DFT results

DFT-PBEsol predicts that strontium incorporated on the gallium sublattice (SrGa) in hexagonal gallium nitride (defect charge of -1) (remark: from a small supercell, whose images affect the defect strongly) has a d_Sr–N (3 nearest N) of 2.29 Å, a Sr–N bond-stretching force constant (3 nearest N neighbours) of 8.8 eV/Å², a distance between Sr and its 4th closest N neighbour of 2.33 Å and a spring constant along the line from strontium to the 4th closest nitrogen atom of 7.6 eV/Å².